Task: estimate the r2SCAN+rVV10 result for Sn substituting for Ge in Ni3TiGe2 (P63/mmc, #194) (1 out of 12) (remark: doubtful: it includes the strain energy of another functional's geometry).
Answer: energy of substitution 0.72 eV

Q: What does hybrid DFT (HSE06) give for Hf substituting for Nb in NbTi2CrN4 (P2/m, #10) (1 out of 4) (remark: doubtful: it includes the strain energy of another functional's geometry)?
A: The energy of substitution is -1.83 eV.

Q: What does DFT (PBEsol) give for Au substituting for Ni (site 1 of 3) in Cr3Ni5 (Cmmm) (1 in 20) (remark: doubtful)?
A: The energy of substitution is 0.63 eV.

Task: estimate the DFT (PBEsol) result for Zn substituting for In (site 1 of 2) in Ca2In3 (Fdd2) (1 in 18).
Answer: energy of substitution 0.54 eV

Task: estimate the MACE-MPA-0 (machine-learned potential) result for Si substituting for C (next to 1 Nb and 5 Ti) in Ti3Nb2C4 (C2/m) (1 in 12).
Answer: energy of substitution 2.69 eV

Task: estimate the PET-OMat-S+D3(BJ) (machine-learned potential) result for C substituting for N in Ga4Al2N3P3 (R3) (1 in 6).
Answer: energy of substitution 2.08 eV

Q: What does hybrid DFT (HSE06) give for Sn substituting for As in Cu3Fr3As2 (R-3m, #166) (1 out of 8) (remark: doubtful: it includes the strain energy of another functional's geometry)?
A: The energy of substitution is 1.82 eV.

Task: estimate the r2SCAN-L result for Ru substituting for Mn in MnAl12 (Im-3) (1 in 4).
Answer: energy of substitution -1.04 eV